First-principles data

| Compound | System | Theory | Remark | Step formation energy E_step per unit cell along the step [meV] | Ledge energy per unit length [meV/Å] |
|---|---|---|---|---|---|
| NiSi2 | loosely packed step along the [11-2] direction on the (111) facet, fluorite structure, unreconstructed, Si-Ni-Si trilayer-terminated terraces, single-layer step, vicinal (597) surface, terrace width 13.3 Å, most stable edge termination in PBEsol at mid-range chemical potentials, lowest-coordinated atom 5-fold Si, stoichiometric | r2SCAN+rVV10 on rescaled PBEsol geometries | this method missed its lab check | 1066 | 161.9 |